Computed values

Within r2SCAN meta-GGA, neutral La on the Au site (La_Au) in orthorhombic AlAuLa in Imm2 (24-atom host supercell) is found to have a near-Fermi-level density of states (DOS, window half-width ≈ 0.4 eV) of 0.657 states/eV per atom. Al substituting for Cd (next to 3 S and 1 Se) in Mg3Cd3S2Se4 in P3m1 (1 in 12) was studied in r2SCAN meta-GGA (remark: doubtful: the moment doesn't fit the electron count, so bands are partly filled on this k-mesh), where its calculated widest gap in the density of states around EF equals 1.292 eV and its calculated HOMO-LUMO gap equals 0.000 eV.